Calculated properties

RbGaH4 (I-4m2) / GGA-PBEsol / unit-cell edge length a: 6.685 Å / density: 2.688 g/cc
CdZn2O3 (Cm) / GGA-PBEsol / unit-cell edge length a: 17.36 Å / lattice parameter b: 3.314 Å / unit-cell edge length c: 5.834 Å / density: 6.099 g/cc / mean nearest-neighbour (NN) spacing: 2.001 Å / lattice parameter β (conventional cell): 109.1 °
Ir6Pt (R-3m), under uniaxial strain of +0.5% in the [0001] direction / GGA-PBE / unit-cell edge length a: 2.742 Å / unit-cell edge length c: 47.32 Å / density: 21.80 g/cc / mean nearest-neighbour (NN) spacing: 2.725 Å / smallest first-neighbour distance of platinum: 2.742 Å / distance from Pt to its farthest first-shell neighbor: 2.810 Å
cubic SrSnO3 (Pm-3m) / r²SCAN / unit-cell edge length a: 4.067 Å / density: 6.278 g/cc / mean nearest-neighbour (NN) spacing: 2.202 Å / smallest first-neighbour distance of tin: 2.033 Å / distance from Sn to its farthest first-shell neighbor: 2.033 Å; vs observed: SrSnO3 (perovskite, Pnma): density = 6.434 g/cm³ (from unit-cell volume)
BaSrTi2O6 (R3m), -1.6% biaxial strain in the (0001) plane / GGA-PBE / unit-cell edge length a: 5.574 Å / unit-cell edge length c: 14.05 Å / density: 5.491 g/cc / mean nearest-neighbour (NN) spacing: 2.057 Å / smallest first-neighbour distance of titanium: 1.886 Å / distance from Ti to its farthest first-shell neighbor: 1.888 Å
Ca3Co6NiB2 (R-3m) / GGA-PBE / unit-cell edge length a: 5.108 Å / unit-cell edge length c: 21.40 Å
ordered Ta0.6Nb0.4C (R-3m), (0001) plane strained biaxially by +0.5% / GGA-PBEsol / unit-cell edge length a: 3.159 Å / unit-cell edge length c: 38.36 Å / density: 11.85 g/cc / mean nearest-neighbour (NN) spacing: 2.224 Å / smallest first-neighbour distance of niobium: 2.226 Å / distance from Nb to its farthest first-shell neighbor: 2.237 Å
ordered Hf0.5Zr0.5O2 (Pc) / GGA-PBE / unit-cell edge length a: 5.166 Å / lattice parameter b: 5.217 Å / unit-cell edge length c: 5.351 Å / density: 7.795 g/cc / mean nearest-neighbour (NN) spacing: 2.088 Å / lattice parameter β (conventional cell): 99.66 °
TaWTi2Si4 (Pmm2) / GGA-PBEsol / unit-cell edge length a: 3.005 Å / lattice parameter b: 8.060 Å / unit-cell edge length c: 4.900 Å / density: 8.016 g/cc / mean nearest-neighbour (NN) spacing: 2.609 Å / smallest first-neighbour distance of titanium: 2.602 Å
ordered PbS0.5Se0.5 (P4/mmm) / GGA-PBE / unit-cell edge length a: 4.327 Å / unit-cell edge length c: 6.114 Å / density: 7.623 g/cc / mean nearest-neighbour (NN) spacing: 3.057 Å / smallest first-neighbour distance of lead: 3.057 Å / distance from Pb to its farthest first-shell neighbor: 3.059 Å
DyCrSn (Pnma) / GGA-PBE / unit-cell edge length a: 7.350 Å / lattice parameter b: 4.636 Å / unit-cell edge length c: 8.144 Å
ordered Sc0.8In0.2N (C2/m) / r²SCAN / unit-cell edge length a: 10.63 Å / lattice parameter b: 3.219 Å / unit-cell edge length c: 7.857 Å / density: 5.169 g/cc / mean nearest-neighbour (NN) spacing: 2.232 Å / lattice parameter β (conventional cell): 119.3 °
ordered PtCuIn0.5Al0.5 (P-6m2) / GGA-PBE / unit-cell edge length a: 4.332 Å / unit-cell edge length c: 5.539 Å / density: 12.16 g/cc / mean nearest-neighbour (NN) spacing: 2.563 Å
In4SiGe3O14 (R-3m) / GGA-PBE / unit-cell edge length a: 6.956 Å / unit-cell edge length c: 16.80 Å / density: 6.575 g/cc / mean nearest-neighbour (NN) spacing: 1.938 Å / smallest first-neighbour distance of germanium: 1.901 Å / distance from Ge to its farthest first-shell neighbor: 1.922 Å
Hf3ZrO8 (P-42m), -2% uniaxial strain along [001] / GGA-PBEsol / unit-cell edge length a: 5.047 Å / unit-cell edge length c: 5.053 Å / density: 9.736 g/cc / mean nearest-neighbour (NN) spacing: 2.056 Å / smallest first-neighbour distance of hafnium: 2.040 Å / distance from Hf to its farthest first-shell neighbor: 2.063 Å
HfPtSe4 (P2/m), -2% biaxial strain in the (100) plane / PBE+D3(BJ) / unit-cell edge length a: 6.000 Å / lattice parameter b: 3.666 Å / unit-cell edge length c: 5.977 Å / density: 8.716 g/cc / mean nearest-neighbour (NN) spacing: 2.570 Å / smallest first-neighbour distance of hafnium: 2.639 Å
SiO2 (C2/c), under uniaxial strain of -1.5% in the [001] direction / GGA-PBE / unit-cell edge length a: 8.994 Å / lattice parameter b: 4.995 Å / unit-cell edge length c: 8.823 Å / density: 2.168 g/cc / mean nearest-neighbour (NN) spacing: 1.620 Å / smallest first-neighbour distance of oxygen: 1.614 Å; vs observed: unstrained SiO2 (amorphous, fused quartz glass): density = 2.2 g/cm³ (293 K)
Zr2V3N5 (R-3m) / GGA-PBE / unit-cell edge length a: 3.073 Å / unit-cell edge length c: 37.01 Å / density: 6.670 g/cc / mean nearest-neighbour (NN) spacing: 2.143 Å
ScNbSn4 (F222) / GGA-PBEsol / unit-cell edge length a: 5.534 Å / lattice parameter b: 9.404 Å / unit-cell edge length c: 9.772 Å / density: 8.003 g/cc / mean nearest-neighbour (NN) spacing: 2.906 Å / smallest first-neighbour distance of scandium: 2.903 Å
NbWS2Se2 (P3m1), (0001) plane strained biaxially by +2% / PBE+D3(BJ) / unit-cell edge length a: 3.350 Å / unit-cell edge length c: 12.26 Å / density: 6.951 g/cc / mean nearest-neighbour (NN) spacing: 2.491 Å / smallest first-neighbour distance of niobium: 2.457 Å / distance from Nb to its farthest first-shell neighbor: 2.595 Å
wurtzite CdSe / PBE+D3(BJ) / unit-cell edge length a: 4.327 Å / unit-cell edge length c: 7.071 Å / density: 5.544 g/cc / mean nearest-neighbour (NN) spacing: 2.649 Å / closest interatomic contact involving cadmium: 2.649 Å; vs observed: a = 4.298, c = 7.002 Å (wurtzite, 298 K, X-ray diffraction), density = 5684 kg/m³ (hexagonal 6mm)
MnS2 (Fd-3m), +1.5% uniaxial strain along [111] / GGA-PBEsol / unit-cell edge length a: 9.380 Å / density: 3.833 g/cc / mean nearest-neighbour (NN) spacing: 2.304 Å / smallest first-neighbour distance of manganese: 2.301 Å / distance from Mn to its farthest first-shell neighbor: 2.310 Å / average lateral strain: -0.431 %; vs observed: unstrained MnS2 (hauerite, Pa-3): density = 3.47 g/cm³ (natural mineral, specific gravity, 2.62% Fe)
TaNbV (Imma) / GGA-PBE / unit-cell edge length a: 5.197 Å / lattice parameter b: 5.306 Å / unit-cell edge length c: 7.357 Å / density: 10.63 g/cc / mean nearest-neighbour (NN) spacing: 2.749 Å / smallest first-neighbour distance of vanadium: 2.598 Å
GaAl2As3 (Imm2), (001) plane strained biaxially by +1% / GGA-PBEsol / unit-cell edge length a: 4.064 Å / lattice parameter b: 12.19 Å / unit-cell edge length c: 5.626 Å / density: 4.154 g/cc / mean nearest-neighbour (NN) spacing: 2.469 Å / smallest first-neighbour distance of arsenic: 2.468 Å